Task: estimate the r2SCAN+rVV10 result for the etch step CH3F(g) → CH3 (on 1 Au) + F (on 2 Au) (CH3F breaking its C-F bond) on bare Au(111) (1.16 nm² cell) (remark: not checked against measurements; a structure isn't fully relaxed).
Answer: activation energy from the adsorbed state 2.09 eV, energy of the transition state relative to the isolated reactants 1.84 eV, E<sub>b</sub>,rev 1.36 eV and largest cumulative energy rise between any state and a later one on the reaction pathway 2.09 eV

Task: estimate the rev-vdW-DF2//r2SCAN+rVV10 result for the reaction Br(surface) + 1/2 F2(g) → F(surface) + 1/2 Br2(g) on Si(100)(2×1)-Br (one Br atop each dimer atom) with 5.1 F per nm² substituted for Br (1.18 nm² cell) (remark: r2SCAN+rVV10 missed its lab check on metals).
Answer: average reaction energy from zero to this coverage -2.36 eV

Task: estimate the ωB97M-V//ωB97X-D3(BJ) result for the addition channel of the gas-phase OsO<sub>4</sub> + H<sub>2</sub>S reaction leading to OsO<sub>3</sub>(OH)(SH) (remark: not checked against measurements).
Answer: enthalpy of reaction at 298 K 54.0 kJ/mol, ΔG of reaction at 100 °C and 1 bar 103.3 kJ/mol, ΔG of reaction at 200 °C and 1 bar 116.3 kJ/mol, ΔG of reaction at 300 °C and 1 bar 129.1 kJ/mol and ΔG of reaction at 400 °C and 1 bar 141.7 kJ/mol

Q: What does r2SCAN on HSE06 geometries give for a vanadium substitutional on Si in 4H-carborundum (4H polytype, charge -1, spin 1, on the quasi-cubic site of Si, about C3v symmetry, nucleus: C with 4 Si at 1.90 to 1.91 Å, 3.06 Å from the atom with the most spin)?
A: The N↑ − N↓ in the atom's Voronoi cell is -0.002 electrons.